Compound & Symmetry & System & Theory & Remark & Result \\
\hline
BaLiAs & #187 & Y substituting for Ba, 1 of 8 replaced & r2SCAN & - & lattice parameter a 4.489 Å; unit-cell edge length c 4.512 Å; average distance from the dopant site to its 12 nearest neighbors 3.310 Å; volume change per atom -3.484 % \\
Co$_{2}$RhNb & #123 & Cu substituting for Rh, 1 of 8 replaced & r2SCAN & - & lattice parameter a 3.721 Å; unit-cell edge length c 3.640 Å; average distance from the dopant site to its 12 nearest neighbors 2.598 Å; volume change per atom -0.531 % \\
ZnGaBi & F-43m & - & PBEsol & - & lattice parameter a 6.560 Å; volumetric mass density 8.097 g/cm^3; average distance from each atom to its closest neighbor 2.840 Å; minimum nearest-neighbour distance 2.840 Å \\
Cu$_{3}$FeHf$_{4}$ & #47 & Pd substituting for Cu (next to 4 Cu, 2 Fe and 8 Hf), 1 of 12 replaced & r2SCAN & doubtful: the cells may differ in a second way, such as a distortion that only some of them made, so their differences needn't come from the stated change & lattice parameter a 3.122 Å; cell length b 4.528 Å; unit-cell edge length c 9.291 Å; average distance from the dopant site to its 14 nearest neighbors 2.993 Å \\
Al$_{2}$InP$_{2}$Sb & #8 & - & r2SCAN & - & lattice parameter a 13.60 Å; cell length b 4.130 Å; unit-cell edge length c 5.851 Å \\
ordered Cd$_{0.5}$Zn$_{0.5}$S$_{0.5}$Se$_{0.5}$ & #115 & Te substituting for S, 1 of 8 replaced & r2SCAN & - & lattice parameter a 4.088 Å; unit-cell edge length c 11.73 Å; average distance from the dopant site to its 4 nearest neighbors 2.681 Å; volume change per atom 2.284 % \\
RuTa$_{2}$Si$_{2}$ & #12 & Ag substituting for Ru, 1 of 6 replaced & r2SCAN & - & lattice parameter a 8.834 Å; cell length b 8.819 Å; unit-cell edge length c 3.831 Å; average distance from the dopant site to its 4 nearest neighbors 2.563 Å; volume change per atom -0.085 % \\
Sn$_{2}$PdRh$_{3}$La$_{2}$ & #156 & In substituting for Sn (next to 3 Pd and 3 Rh), 1 of 8 replaced & r2SCAN & - & lattice parameter a 4.553 Å; unit-cell edge length c 9.537 Å; average distance from the dopant site to its 6 nearest neighbors 2.736 Å; volume change per atom -0.004 % \\
Ge$_{7}$S$_{2}$Se$_{4}$Te & #8 & - & PBEsol & - & lattice parameter a 6.777 Å; cell length b 3.913 Å; unit-cell edge length c 23.06 Å \\
AlBAs$_{2}$ & #115 & - & r2SCAN & - & lattice parameter a 3.662 Å; unit-cell edge length c 10.76 Å; volumetric mass density 4.318 g/cm^3; average distance from each atom to its closest neighbor 2.245 Å; minimum nearest-neighbour distance 2.161 Å \\
AlFrGe & #129 & As substituting for Ge, 1 of 8 replaced & r2SCAN & - & lattice parameter a 4.379 Å; unit-cell edge length c 9.912 Å; average distance from the dopant site to its 4 nearest neighbors 2.650 Å; volume change per atom -0.461 % \\
Cu$_{2}$PdLa$_{5}$ & #69 & Zn substituting for Pd, 1 of 4 replaced & PBEsol & - & lattice parameter a 10.33 Å; cell length b 10.30 Å; unit-cell edge length c 15.71 Å; average distance from the dopant site to its 8 nearest neighbors 3.176 Å; volume change per atom 0.554 % \\
Cd2ZnS2Se & R3 & Te substituting for Se (next to 4 Cd), 1 in 4 & r2SCAN & - & lattice parameter a 7.115 Å; unit-cell edge length c 20.35 Å; average distance from the dopant site to its 4 nearest neighbors 2.750 Å; volume change per atom 1.752 % \\
Ca2Al3Si4 & P21 & Na substituting for Ca (site 1 of 2), 1 in 8 & PBEsol & - & lattice parameter a 5.644 Å; cell length b 7.896 Å; unit-cell edge length c 7.906 Å; average distance from the dopant site to its 18 nearest neighbors 3.294 Å; volume change per atom 0.068 % \\
CoZnMg$_{2}$F$_{8}$ & #2 & - & r2SCAN & - & lattice parameter a 4.656 Å; cell length b 5.577 Å; unit-cell edge length c 5.577 Å; volumetric mass density 4.034 g/cm^3; average distance from each atom to its closest neighbor 1.983 Å; mean bond length at the Co site for 6-fold coordination 2.037 Å \\
reznitskyite (VMgCaO$_{4}$F) & - & Y substituting for Ca, 1 of 4 replaced & HSE06 & - & lattice parameter a 6.737 Å; cell length b 8.966 Å; unit-cell edge length c 7.191 Å; average distance from the dopant site to its 7 nearest neighbors 2.368 Å; volume change per atom -0.334 % \\
Al$_{3}$RhMg$_{2}$ & #166 & Au substituting for Rh, 1 of 4 replaced & r2SCAN & - & lattice parameter a 5.289 Å; unit-cell edge length c 12.58 Å; average distance from the dopant site to its 6 nearest neighbors 2.651 Å; volume change per atom 1.692 % \\
rhombohedral LaGaO3 & R-3c & K substituting for La, 1 in 8 & r2SCAN & - & lattice parameter a 5.543 Å; unit-cell edge length c 13.31 Å; average distance from the dopant site to its 3 nearest neighbors 2.625 Å; volume change per atom 0.132 % \\
GaPtRh$_{2}$Sc$_{4}$ & #166 & Sn substituting for Ga, 1 of 4 replaced & r2SCAN & - & lattice parameter a 4.627 Å; unit-cell edge length c 22.82 Å; average distance from the dopant site to its 8 nearest neighbors 2.926 Å; volume change per atom 1.310 % \\
WPt2Cu & P4/mmm & - & r2SCAN & - & lattice parameter a 2.780 Å; unit-cell edge length c 7.455 Å; volumetric mass density 18.37 g/cm^3; average distance from each atom to its closest neighbor 2.692 Å; minimum nearest-neighbour distance 2.675 Å \\
Zn$_{9}$Zr$_{2}$Y & #12 & Sc substituting for Zr, 1 of 6 replaced & r2SCAN & - & lattice parameter a 9.095 Å; cell length b 5.249 Å; unit-cell edge length c 8.843 Å; average distance from the dopant site to its 16 nearest neighbors 3.109 Å; volume change per atom 0.062 % \\
Ti$_{2}$CuSb$_{3}$ & #115 & Sn substituting for Sb (5-fold site), 1 of 12 replaced & r2SCAN & - & lattice parameter a 3.793 Å; unit-cell edge length c 8.254 Å; average distance from the dopant site to its 5 nearest neighbors 2.909 Å; volume change per atom 0.183 % \\
CuAu-type copper indium sulfide & - & O substituting for S, 1 of 16 replaced & r2SCAN & - & lattice parameter a 3.902 Å; unit-cell edge length c 5.434 Å; average distance from the dopant site to its 4 nearest neighbors 2.172 Å; volume change per atom -2.490 % \\
FeCo8 & C2/m & - & PBEsol & - & lattice parameter a 8.159 Å; cell length b 7.384 Å; unit-cell edge length c 3.470 Å; volumetric mass density 9.251 g/cm^3; average distance from each atom to its closest neighbor 2.430 Å; mean bond length at the Fe site for 12-fold coordination 2.477 Å \\
BiNbMg$_{14}$ & #187 & - & r2SCAN & - & lattice parameter a 6.338 Å; unit-cell edge length c 10.21 Å \\
YbLaS$_{3}$ & #63 & Ba substituting for La, 1 of 6 replaced & r2SCAN & - & lattice parameter a 3.986 Å; cell length b 12.64 Å; unit-cell edge length c 9.646 Å; average distance from the dopant site to its 8 nearest neighbors 3.187 Å; volume change per atom 1.148 % \\
delafossite copper gallium oxide & #166 & Pd substituting for Cu, Pd doping level: 7.69% & r2SCAN & - & lattice parameter a 2.963 Å; unit-cell edge length c 17.25 Å; average distance from the dopant site to its 2 nearest neighbors 2.011 Å; volume change per atom 0.406 % \\
AlB2-type molybdenum diboride & - & Li substituting for Mo, 1 of 18 replaced & r2SCAN & doubtful: the k-mesh, or the interpolation on it, may be too coarse & lattice parameter a 3.026 Å; unit-cell edge length c 3.285 Å; average distance from the dopant site to its 12 nearest neighbors 2.352 Å \\
NbCo2 & Fd-3m & In substituting for Nb, 1 in 8 & PBEsol & - & lattice parameter a 6.660 Å; average distance from the dopant site to its 16 nearest neighbors 2.822 Å; volume change per atom 0.638 % \\
InPt$_{6}$Cr & #123 & Sn substituting for In, 1 of 4 replaced & r2SCAN & - & lattice parameter a 3.957 Å; unit-cell edge length c 7.928 Å; average distance from the dopant site to its 12 nearest neighbors 2.835 Å; volume change per atom 0.136 % \\
Ga$_{2}$Rh$_{3}$La & #191 & Ba substituting for La, 1 of 6 replaced & r2SCAN & - & lattice parameter a 5.670 Å; unit-cell edge length c 3.799 Å; average distance from the dopant site to its 20 nearest neighbors 3.453 Å; volume change per atom 0.796 % \\
Rb2ZrBr6 & I4/m & - & r2SCAN & - & lattice parameter a 7.563 Å; unit-cell edge length c 10.97 Å \\